DFT results

Sn_Mg-doped MgZnO2 (Pmc2_1, 3.12% of Mg sites, 6.6×10^20 cm^-3) (non-SOC calculation, ordered alloy host at its undoped r2SCAN lattice constants, periodic neutral impurity array) was studied in TASK on r2SCAN geometries (remark: not checked against measurements; other states lie between the host-like edges), where its calculated gap between the doped cell's filled and empty bands (at the sampled k-points) equals 2.259 eV. Within TASK on r2SCAN geometries, In2O3 (Ia-3) with Pb on 3.12% of the In sites (9.5×10²⁰ cm⁻³) (periodic array of neutral dopants, site beside 6 O, at the undoped r2SCAN lattice, site symmetry 2, no spin-orbit coupling) (remark: not checked against measurements; another form is close in energy, and other methods may prefer it; a negative gap means that bands overlap; its carriers are neither clearly free nor bound) is found to have a calculated gap between the doped cell's filled and empty bands (at the sampled k-points) of -0.335 eV.